We ran dielectric-dependent range-separated hybrid r²SCAN on CH$_{2}$ substituting for N in freestanding monolayer h-BN and found that its highest stable charge is 1 e and its lowest stable charge is -1 e.
We ran rev-vdW-DF2 on the band of the W-F stretch of F bonded to W (one mode per cell) at the reacting site before the step WF5* → WF4* + F* (earlier: WF6 dissociates at its bond to F) on Ru(0001) with no preadsorbed species (1.0 nm² cell) (remark: not checked against measurements) and found that its infrared intensity (per cell, field normal to the surface) is 49 km/mol.